Calculated properties

crystal & system & method & remark & ΔG$_{RC}$ relative to isolated reactants (T = 25 °C) [kJ mol⁻¹] & Gibbs free energy of the first transition state (Si-O bond formation and H transfer) relative to the separated reactants at 25 °C [kJ mol⁻¹] & Gibbs free energy of the first intermediate (adduct) relative to the separated reactants at 25 °C [kJ mol⁻¹] & G$_{rel}$ of intermediate 2 after bond scission and attachment of a new group to the center (25 °C, reference: separated reactants) [kJ mol⁻¹] & Gibbs energy ΔG of transition state 3 (hydrogen transfer step) with respect to infinitely separated reactants at 25 °C [kJ mol⁻¹] & Gibbs free energy of the product complex relative to the separated reactants at 25 °C [kJ mol⁻¹] \\
\hline
SiH(OH)$_2$–GeH$_3$ + H2O (aqueous Si–Ge cleavage assisted by NH$_3$, SiGe cluster model) & 3 extra explicit H2O, [etchant] = 1 M, associative pathway & ωB97M-V/C-PCM//B3LYP-D4 & this method missed its lab check & 19.6 & 52.4 & 41.6 & -7.7 & 10.7 & -64.5 \\